According to r2SCAN ΔSCF on r2SCAN+rVV10 geometries, a C atom (in C6H10; bonded to 2 C, and to C of the surface) of reacted 3-hexyne (turned into C7H13 (with CH3 from the slab, on Si)) on α-cristobalite SiO2(101) with 2.4 OSiMe3 and 2.4 OH per nm² (coverage 0.61 per nm²) (remark: not checked against measurements; one of several forms of this termination; other products may be lower) has a core-level C 1s binding-energy shift (relative to C bonded to 2 C in gaseous hexyne) of -0.73 eV, an initial-state part of the C 1s shift (relative to C bonded to 2 C in gaseous hexyne) of 0.55 eV and a final-state (screening) part of the C 1s shift (relative to C bonded to 2 C in gaseous hexyne) of -1.28 eV.